Calculated properties

Calculations on Ta22TlGa5SnC16 (space group P3m1) with r2SCAN meta-GGA (remark: with most of the surface rearranged) yield a degree of flatness of the equilibrium particle shape of 1.9, a Wulff area fraction of the main facet family of 51 %, a weighted surface energy γ̄ (Wulff shape) of 1.58 J/m², a formation energy E_f of 5 nm NPs of -0.403 eV atom⁻¹ and a sphericity of the Wulff shape of 0.79.
Calculations on Ge4TeSe3 (space group Pmn21) with r2SCAN+rVV10 yield a degree of flatness of the equilibrium particle shape of 1, a Wulff area fraction of the main facet family of 24 % and a weighted surface energy γ̄ (Wulff shape) of 0.35 J/m².
Calculations on Ta₂Nb₃Ni₁₇TlSb₂ (space group P4/mmm, no. 123) with r2SCAN meta-GGA yield a degree of flatness of the equilibrium particle shape of 6.92 and a formation energy E_f of 5 nm NPs of -0.127 eV atom⁻¹.
Calculations on CsCuTiSeS₂ (space group Cmc2₁, no. 36) with r2SCAN+rVV10 yield a degree of flatness of the equilibrium particle shape of 1.06 and a weighted surface energy γ̄ (Wulff shape) of 0.48 J/m².
Calculations on CuNbO₃ (copper niobium oxide) (space group R3c, no. 161) with r2SCAN+U (remark: with most of the surface rearranged) yield a degree of flatness of the equilibrium particle shape of 1.
With r2SCAN meta-GGA, we obtain for TaW₁₀Mo₃As (tantalum tungsten molybdenum arsenide) (space group P4mm, no. 99) a degree of flatness of the equilibrium particle shape of 10.28, a Wulff area fraction of the main facet family of 84 %, a weighted surface energy γ̄ (Wulff shape) of 0.74 J/m² and a sphericity of the Wulff shape of 0.43.
With r2SCAN meta-GGA, we obtain for Gd2Si2O7 (space group P21/c) a degree of flatness of the equilibrium particle shape of 1.29, a Wulff area fraction of the main facet family of 41 % and a sphericity of the Wulff shape of 0.82.
Calculations on NaHf₃Zr₆Al₆C₁₂Bi₂ (space group R3̄m, no. 166) with r2SCAN meta-GGA yield a degree of flatness of the equilibrium particle shape of 6.1, a Wulff area fraction of the main facet family of 77 %, a weighted surface energy γ̄ (Wulff shape) of 0.65 J/m², a formation energy E_f of 5 nm NPs of -0.579 eV atom⁻¹ and a sphericity of the Wulff shape of 0.55.
With r2SCAN+rVV10, we obtain for Na₂Li₇Mg₃Au₆In₃Sn₃ (space group P3m1, no. 156) a degree of flatness of the equilibrium particle shape of 1.37, a Wulff area fraction of the main facet family of 37 %, a weighted surface energy γ̄ (Wulff shape) of 0.75 J/m², a formation energy E_f of 5 nm NPs of -0.350 eV atom⁻¹ and a sphericity of the Wulff shape of 0.89.
Calculations on LiHg₂AlO₄ (lithium mercury aluminum oxide) (space group Pc, no. 7) with r2SCAN meta-GGA (remark: with most of the surface rearranged) yield a degree of flatness of the equilibrium particle shape of 1.04.
With r2SCAN meta-GGA, we obtain for KCa₂Ta₃O₁₀ (potassium calcium tantalum oxide) (space group P1̄, no. 2) a degree of flatness of the equilibrium particle shape of 3.19, a Wulff area fraction of the main facet family of 66 %, a weighted surface energy γ̄ (Wulff shape) of 0.61 J/m² and a formation energy E_f of 5 nm NPs of -3.091 eV atom⁻¹.
With r2SCAN+rVV10, we obtain for CsZr₁₂Si₁₂Te₇Se₅I (space group Amm2, no. 38) a degree of flatness of the equilibrium particle shape of 7.41, a Wulff area fraction of the main facet family of 78 %, a formation energy E_f of 5 nm NPs of -0.948 eV atom⁻¹ and a sphericity of the Wulff shape of 0.52.